Computed values

- TaNbCo₄ (space group R3̄m, no. 166), +4.5% biaxial strain in (0001), no Poisson relaxation: PBEsol average nearest-neighbor distance 2.508 Å, smallest first-neighbour distance of niobium 2.769 Å, longest Nb bond length in the first coordination shell 2.972 Å
- Ga₂Al₃As₅ (space group R3m, no. 160), -4.5% biaxial strain in (101̄0), no Poisson relaxation: PBE average nearest-neighbor distance 2.400 Å, smallest first-neighbour distance of aluminum 2.395 Å, longest Al bond length in the first coordination shell 2.430 Å
- MgCo₇O₈ (space group P3m1, no. 156), +1.5% strain along the [0001] axis, no transverse cell relaxation: PBE (remark: not the ground state) average nearest-neighbor distance 1.978 Å, smallest first-neighbour distance of cobalt 1.973 Å, longest Co bond length in the first coordination shell 2.015 Å
- MoO₃ (space group Ama2, no. 40), in the CrO₃ lattice: r2SCAN+D3(BJ) (remark: doubtful) average nearest-neighbor distance 1.735 Å
- GaScN₂ (space group P3m1, no. 156), in the GaAlN₂ lattice: r²SCAN average nearest-neighbor distance 1.886 Å, mean distance between the scandium site and the 4 closest atoms 1.963 Å
- gray tin (Sn): PBEsol average nearest-neighbor distance 2.830 Å, cell length a 6.537 Å, mean distance between the tin site and the 4 closest atoms 2.830 Å; vs lab value: a = 6.46 Å (diamond, gray tin)
- GaAlNAs (space group Pmm2, no. 25), in the GaAlNP lattice: PBE average nearest-neighbor distance 2.073 Å, mean distance between the arsenic site and the 4 closest atoms 2.349 Å
- RuIr₂VO₈ (space group Cmm2, no. 35), in the RuIr₂NbO₈ lattice: PBE average nearest-neighbor distance 1.978 Å, mean distance between the vanadium site and the 6 closest atoms 1.966 Å
- Zr5CN4 (space group R-3m), +1.6% biaxial strain in the (10-10) plane, other dimensions held: PBEsol average nearest-neighbor distance 2.291 Å, smallest first-neighbour distance of carbon 2.301 Å, longest C bond length in the first coordination shell 2.316 Å
- MnFe2Pd3Ni6 (space group Pmm2), +2.4% biaxial strain in the (001) plane, other dimensions held: PBEsol average nearest-neighbor distance 2.574 Å, smallest first-neighbour distance of manganese 2.615 Å, longest Mn bond length in the first coordination shell 2.642 Å
- ScCu₂PS₂ (space group I4/mmm, no. 139), in the YCu₂PS₂ lattice: PBEsol average nearest-neighbor distance 2.462 Å, mean distance between the scandium site and the 6 closest atoms 2.712 Å
- Ge2Si5C5 (space group Cm), at 16 GPa: r²SCAN average nearest-neighbor distance 1.788 Å
- ZrTi₃Re₈ (space group P3m1, no. 156), [112̄0]–[11̄00] shear strain: +6.75%: r²SCAN average nearest-neighbor distance 2.642 Å, smallest first-neighbour distance of titanium 2.897 Å, longest Ti bond length in the first coordination shell 3.212 Å
- hexagonal Na₃Sb (space group P6₃/mmc, no. 194), in the Na₃Bi lattice: PBE average nearest-neighbor distance 3.194 Å, mean distance between the antimony site and the 11 closest atoms 3.389 Å
- Mn₂Cl₃Br₃, ultrathin sheet: PBE average nearest-neighbor distance 2.450 Å, thickness d from the bottommost to the topmost atom 2.828 Å, cell length a 6.404 Å, mean distance between the manganese site and the 6 closest atoms 2.471 Å
- Ca₂TiMnO₆ (space group Fm3̄m, no. 225), in the Sr₂TiMnO₆ lattice: PBEsol average nearest-neighbor distance 2.055 Å, mean distance between the calcium site and the 12 closest atoms 2.708 Å
- TaMoS2Se2 (space group P-6m2), +3% uniaxial strain along [1-100], other dimensions held: PBE+D3(BJ) average nearest-neighbor distance 2.501 Å, smallest first-neighbour distance of molybdenum 2.533 Å, longest Mo bond length in the first coordination shell 2.552 Å
- Si₃C₂ (space group R3m, no. 160), -4.5% biaxial strain in (0001), no Poisson relaxation: rev-vdW-DF2 average nearest-neighbor distance 1.881 Å, smallest first-neighbour distance of carbon 1.587 Å, longest C bond length in the first coordination shell 1.864 Å
- CdI2-type MgI₂, [11̄00]–[112̄0] shear strain: +1.12%: PBE+D3(BJ) average nearest-neighbor distance 2.902 Å, smallest first-neighbour distance of iodine 2.902 Å, longest I bond length in the first coordination shell 2.919 Å
- In₄AlP₅ (space group Imm2, no. 44), -2.4% biaxial strain in (100), no Poisson relaxation: PBE average nearest-neighbor distance 2.456 Å, smallest first-neighbour distance of indium 2.520 Å, longest In bond length in the first coordination shell 2.542 Å
- enargite-type Cu₃PS₄, [100]–[001] shear strain: +2.25%: PBEsol average nearest-neighbor distance 2.151 Å, smallest first-neighbour distance of copper 2.239 Å, longest Cu bond length in the first coordination shell 2.295 Å
- La₂ScAlO₆ (space group R3̄, no. 148), +1.6% biaxial strain in (0001), no Poisson relaxation: PBEsol average nearest-neighbor distance 2.048 Å, smallest first-neighbour distance of oxygen 1.936 Å, longest O bond length in the first coordination shell 2.095 Å
- InTe (space group C2/m, no. 12), -4.5% biaxial strain in (001), no Poisson relaxation: PBE+D3(BJ) average nearest-neighbor distance 2.802 Å, smallest first-neighbour distance of tellurium 2.853 Å, longest Te bond length in the first coordination shell 2.859 Å
- VReS4 (space group P-6m2), on the lattice of WReS4: PBE+D3(BJ) average nearest-neighbor distance 2.369 Å, mean distance between the vanadium site and the 6 closest atoms 2.342 Å